DFT results

* Ti10Ga3As3 in P-62m, neutral Ti interstitial, 48-atom cell, from the pure elements: PET-OMat-S (machine-learned potential) formation energy 2.2 eV
* Bi₃Sb₃Se₂Te₇ in P1, triclinic, neutral Bi self-interstitial (Biᵢ), 30-atom cell, chemical potentials of the pure elements: HSE06+D3(BJ) (remark: doubtful: it includes the strain energy of another functional's geometry) formation energy 1.1 eV
* In4PAs2Sb in P-4m2, neutral P vacancy, 32-atom cell, from the pure elements: MS-B86bl (remark: doubtful: it includes the strain energy of another functional's geometry) formation energy 2.3 eV
* YGa₅Al in P4/mmm, tetragonal, neutral antisite Ga on the Y sublattice (Ga_{Y}), 28-atom cell, chemical potentials of the pure elements: DFT-LDA (remark: doubtful: it includes the strain energy of another functional's geometry) formation energy 2.7 eV
* Zr₂Ga in P6₃/mmc, hexagonal, neutral Zr self-interstitial (Zrᵢ), 36-site supercell, μ_Ga at the Ga-rich limit: PET-OMat-S (machine-learned potential) formation energy 4.9 eV
* HfPt₆Ag in P4/mmm, tetragonal, neutral antisite Ag on the Hf sublattice (Ag_{Hf}), 32-atom cell, chemical potentials of the pure elements: rMS-RPBEl (remark: doubtful: it includes the strain energy of another functional's geometry) formation energy 5.2 eV
* KSrNb2O6F in Immm, neutral O vacancy (site 2 of 4), 44-atom cell, from the pure elements: GGA-PBEsol (remark: doubtful) formation energy 5.8 eV
* TiNbAlN in P6̄m2, hexagonal, neutral Ti self-interstitial (Tiᵢ), 32-atom cell, chemical potentials of the pure elements: vdW-DF2 (remark: doubtful: it includes the strain energy of another functional's geometry) formation energy 4.3 eV
* FeRh₄ in I4/mmm, tetragonal, neutral N at an interstitial site (Nᵢ), 25-site supercell, μ_Rh at the Rh-rich limit: PET-OMat-S (machine-learned potential) (remark: not the ground state) formation energy 0.8 eV
* ordered Mg₀.₃₇₅Cd₀.₆₂₅Se in Pm, monoclinic, neutral Se vacancy (V_{Se}) (site 4 of 6), 32-atom cell, chemical potentials of the pure elements: PET-OMat-S (machine-learned potential) formation energy 3.1 eV
* ordered MoS₁.₇₅Te₀.₂₅ in Cm, monoclinic, neutral S vacancy (V_{S}) (site 6 of 7), 24-atom cell, chemical potentials of the pure elements: r2SCAN+D3(BJ) formation energy 3.2 eV
* Ni₆AlTe₂ in Cm, monoclinic, neutral Te vacancy (V_{Te}) (8-fold site), 36-atom cell, chemical potentials of the pure elements: GGA-PBEsol formation energy 2.4 eV